Calculated properties

transfer of one oxygen atom from adsorbed HCO to the Mo/N-terminated β-Mo2N(001) surface to leave adsorbed CH; optB88-vdW//rev-vdW-DF2 (remark: not checked against measurements); reaction energy (each species adsorbed separately): -0.98 eV
Si(100)-(2×1):F with one F on each dimer atom, etch step (*Ge)SiF3 + F(g) → *Ge• + SiF4(g) (F• breaking the last Si-Ge back bond, from the Si side; once the site has reacted with 2 F2; Ge in place of two of the site's Si neighbours), in-plane supercell area: 1.18 nm2; rev-vdW-DF2//r2SCAN+rVV10 (remark: not checked against measurements; other bonds change too); reaction energy (from the separated reactants to the separated products): -4.61 eV; reaction energy (from the separated reactants to the adsorbed products, before desorption): -4.98 eV; desorption energy of the gaseous product: 0.36 eV
SiFI3* ⟶ SiI3* + F* at the Ni-terminated (100) facet of δ-phase Ni2Si (lattice constants b < a < c); rev-vdW-DF2 (remark: not checked against measurements); reaction energy (each species adsorbed separately): -0.69 eV
decomposition SiCl2CH2CHCH2* → SiClCH2CHCH2* + Cl* over Si-terminated IrSi(011), indexed with b < a < c; rev-vdW-DF2 (remark: not checked against measurements); reaction energy (each species adsorbed separately): -0.55 eV
the reaction CH3C(N)NCH(CH)CH2* → CH3C(N)N* + CH2CHCH* on Al/Co-terminated CoAl(110); r2SCAN+rVV10//rev-vdW-DF2 (remark: not checked against measurements; the slab's lower magnetic state isn't used); reaction energy (each species adsorbed separately): -0.36 eV
CNH2(ads) → NH2(ads) + C(ads) on Ru(10-11); rev-vdW-DF2 (remark: not checked against measurements); reaction energy (each species adsorbed separately): -0.75 eV
CHCHCHCHCHC* dissociation into CHCHCCHCHC* and H* on the Si-terminated C49-TiSi2(021) surface (a < c < b); r2SCAN+rVV10//rev-vdW-DF2 (remark: not checked against measurements; the surface itself rearranges); reaction energy (each species adsorbed separately): -0.63 eV
NiAl(110) surface carrying 1.1 Cl atoms per nm² on its terrace, etch step *NiCl + *Cl → NiCl2(g) (the Ni is an adatom, and takes Cl from the terrace), in-plane supercell area: 0.92 nm2; RPBE//r2SCAN+rVV10 (remark: not checked against measurements; a structure isn't fully relaxed); reaction energy (to the adsorbed products, before desorption): -0.18 eV
CH3CH(a) → CH3C(a) + H(a) on the Ir(211) facet; optB88-vdW//rev-vdW-DF2 (remark: not checked against measurements); reaction energy (each species adsorbed separately): -0.48 eV
clean Mo(110), reaction Me* + H* → CH4 (ligand's removal by adsorbed hydrogen; following CH4 → Me* + H*), 1.12 nm² simulation cell; RPBE//r2SCAN+rVV10 (remark: not checked against measurements); reaction energy (to the separated products): 0.24 eV; reaction energy (to the adsorbed products, before desorption): 0.47 eV; desorption energy of the gaseous product: -0.23 eV
reaction of adsorbed Al(C2H5) with adsorbed H to form adsorbed Al and adsorbed C2H6 on Al-terminated Al3Ti(110); rev-vdW-DF2 (remark: this method puts whole depositions too far uphill); reaction energy (each species adsorbed separately): -0.05 eV
low-k organosilicate glass (SiCOH) with a 1:3 CH3:Si ratio (Si30C10O55H30 supercell), reaction Si-CH3 + HF → Si-F + CH4 of one molecule with one Si-CH3 bond, minimum from a search over such bonds; PBE0-D3(BJ) on r2SCAN+rVV10 geometries (remark: the same calculation in r2SCAN+rVV10 missed its lab check on reaction energies; the glass is a bond-switching model); reaction energy (from the free gas and the empty glass, with the by-product removed to the gas, negative if favourable): -1.48 eV
amorphous Si3N4 with 4.3×10¹⁴ cm⁻² NH2 and 4.3×10¹⁴ cm⁻² NH, reaction [C6H4N3]* + Ru(tmm)(CO)3 → [C6H4N3]Ru(tmm)(CO)2* + CO (Ru(tmm)(CO)3 = tricarbonyl(trimethylenemethane)ruthenium) at a full inhibitor layer of benzotriazole (bound by benzotriazole + NH2* → C6H4N3* + NH3; 3.4 per nm²), less one molecule per cell,, 1.16 nm² periodic slab model; rev-vdW-DF2//r2SCAN+rVV10 (remark: not checked against measurements; its edge-sharing tetrahedra may be unusually reactive; one patch of a glass that a learned potential made; the slab has a lower form); reaction energy (from the separated reactants to the adsorbed products): 0.79 eV; reaction energy (from the separated reactants to the separated products): 0.79 eV
elementary step *CH3NH2 → *CH3NH + *H on the Ni/Si-terminated (010) facet of NiSi in the cell setting with b < a < c; r2SCAN+rVV10//rev-vdW-DF2 (remark: not checked against measurements); reaction energy (each species adsorbed separately): -0.35 eV
cyclo[CH(SiCl2)CHCHCHCH](ads) → Cp(ads) + SiCl2(ads) on the mixed Ru/Si-terminated (110) surface of CsCl-structured RuSi; optB88-vdW//rev-vdW-DF2 (remark: not checked against measurements); reaction energy (each species adsorbed separately): 0.36 eV
splitting of adsorbed cyclo[CH(SiI3)CHCHCHCH] into adsorbed Cp and adsorbed SiI3 on the Si-terminated (10-12) facet of NbSi2; rev-vdW-DF2 (remark: not checked against measurements); reaction energy (each species adsorbed separately): -0.72 eV
the reaction ring-C6* → chain-C6* on Si-terminated tetragonal WSi2(112), chain-C6: a chain of bare carbon atoms, ring-C6: a ring of bare carbon atoms; r2SCAN+rVV10//rev-vdW-DF2 (remark: not checked against measurements; the surface itself rearranges; a pose that displaces a surface atom is lower); reaction energy (each species adsorbed separately): -1.98 eV
*AlH2(CH3O) → *AlH(CH3O) + *H on Al3Ta(110) (Al-terminated); rev-vdW-DF2 (remark: this method puts whole depositions too far uphill); reaction energy (each species adsorbed separately): 0.66 eV
a-Al2O3 with a surface OH coverage of 7.2 per nm², reaction OH* + HCOOH → O2CH* + H2O, 1.11 nm² periodic slab model; HSE06-D3(BJ)//r2SCAN+rVV10 (remark: not checked against measurements; one patch of a glass that a learned potential made; other bonds change too; the slab has a lower form); reaction energy (from the separated reactants to the separated products): -0.13 eV; desorption energy of the gaseous product: 1.04 eV
clean Rh(111), reaction Et* + H* → C2H6 (ligand's removal by adsorbed hydrogen; following C2H6 → Et* + H*), 0.99 nm² simulation cell; r2SCAN+rVV10 (remark: not checked against measurements; r2SCAN+rVV10's magnetism here may be an artefact); reaction energy (to the separated products): 0.44 eV; reaction energy (to the adsorbed products, before desorption): 0.04 eV; desorption energy of the gaseous product: 0.40 eV
transfer of an hfac ligand from adsorbed Zn(C2H5)(hfac) to the Cu(111) surface to leave adsorbed Zn(C2H5), hfac: hexafluoroacetylacetonate; r2SCAN+rVV10//rev-vdW-DF2 (remark: this method puts whole depositions too far uphill); reaction energy (each species adsorbed separately): 0.20 eV
reaction Pt(acac)2* → Pt(CH3C(O)CHC(CH2)O)(acac)* + H* on Si-terminated PtSi(011) (axes b < a < c), acac: acetylacetonate; r2SCAN+rVV10//rev-vdW-DF2 (remark: this method puts whole depositions too far uphill); reaction energy (each species adsorbed separately): -3.15 eV
amorphous SiO2 with 4.1 OH per nm², reaction [CH3O3S]* + Ru(EtCp)2 → EtCp* + [CH3O3S]Ru(EtCp) (Ru(EtCp)2 = bis(ethylcyclopentadienyl)ruthenium) at a full inhibitor layer of methanesulfonic acid (bound by MeSO3H + OH* → CH3SO3* + H2O; 3.4 per nm²), 1.45 nm² cell; ωB97M-V//r2SCAN+rVV10 (remark: not checked against measurements; one patch of a glass that a learned potential made; the slab has a lower form); reaction energy (from the separated reactants to the adsorbed products): 1.99 eV; reaction energy (from the separated reactants to the separated products): 2.86 eV
amorphous SiO2 network averaging 1/6 OH group per Si atom (model stoichiometry Si36O75H6), reaction Si-OH + HCl → Si-Cl + H2O of one molecule with one Si-OH bond, single site chosen for low TS energy, bond length: 1.62 Å, attacked Si coordination: 4 O, leaving O coordination: 1 H + 1 Si, bond angle at that O: 118°; rev-vdW-DF2 on r2SCAN+rVV10 geometries (remark: the same calculation in r2SCAN+rVV10 missed its lab check on reaction energies; the glass is a bond-switching model); reaction energy (from the free gas and the empty glass, with the by-product removed to the gas, negative if favourable): 0.10 eV
clean W(110), reaction [CH3O3S]* + HfCl4 → Cl* + [CH3O3S]HfCl3* at a full inhibitor layer of methanesulfonic acid (bound by MeSO3H → CH3SO3* + ½ H2; 6.1 per nm²), 1.48 nm² periodic slab model; r2SCAN+rVV10 (remark: not checked against measurements; a product has no bond to the surface, and might desorb); reaction energy (from the separated reactants to the adsorbed products): -0.23 eV
the reaction AlH2Br* → AlH2* + Br* on Al-terminated γ-TiAl(110); r2SCAN+rVV10//rev-vdW-DF2 (remark: this method puts whole depositions too far uphill; a bond is so stretched that an adsorbate may be little more than its pieces; the slab's lower magnetic state isn't used); reaction energy (each species adsorbed separately): 0.48 eV
(110) surface of niobium carrying 0.8 Cl per nm² on the terrace, etch step *NbO + *Cl → NbOCl(g) (the Nb is an adatom, and takes Cl from the terrace), in-plane supercell area: 1.23 nm2; rev-vdW-DF2//r2SCAN+rVV10 (remark: not checked against measurements; its electronic state is in doubt); reaction energy (to the adsorbed products, before desorption): 0.23 eV; reaction energy (to the adsorbed product in its lowest form found): -0.07 eV
dissociation of Ta(NH3)Cl* into Ta(NH2)Cl* and H* on N-terminated ε-TaN(10-11); optB88-vdW//rev-vdW-DF2 (remark: this method puts whole depositions too far uphill); reaction energy (each species adsorbed separately): -1.57 eV
H-passivated Ge(001)-(2×1), reaction SiH2(g) + H* → SiH3* (insertion in a surface bond) at a surface Sn atom next to Ge, 2.56 nm² simulation cell; RPBE//r2SCAN+rVV10 (remark: not checked against measurements; a structure isn't fully relaxed); reaction energy (from the separated reactants to the product): -2.71 eV
reaction Al(N(CH3)2)(Me-amd)* → Al(N(CH3)2)* + Me-amd* on Al-terminated θ-CuAl2(001), Me-amd: N,N'-dimethylacetamidinate; rev-vdW-DF2 (remark: this method puts whole depositions too far uphill); reaction energy (each species adsorbed separately): -0.11 eV
BPSG (Si28B6P4O75 model, Si:B:P = 14:3:2), reaction B-O + HF → B-F + H-O of one molecule with one B-O bond, for one 1.36 Å B–O bond chosen for a low-energy transition state, attacked B bonded to 3 O, leaving O bonded to 1 B and 1 Si with a bond angle of 139°; PBE0-D3(BJ) on r2SCAN+rVV10 geometries (remark: the same calculation in r2SCAN+rVV10 missed its lab check on reaction energies; the glass is a bond-switching model; the attacked bond doesn't fully break); reaction energy (from the free gas and the empty glass, negative if favourable): -0.21 eV
H/Si(001)-(2×1), H-covered everywhere but the reaction site, reaction Si2H5* → SiH* + SiH4(g) (elimination from an adsorbed fragment; the group's SiH3 leaves with one of its own H atoms) at the two atoms of one dimer (Ge-Si2H5 and Ge-H), 2.36 nm² simulation cell; ωB97M-V//r2SCAN+rVV10 (remark: not checked against measurements); reaction energy (to the separated products): 1.99 eV; reaction energy (to the adsorbed products, before desorption): 1.83 eV; desorption energy of the gaseous product: 0.16 eV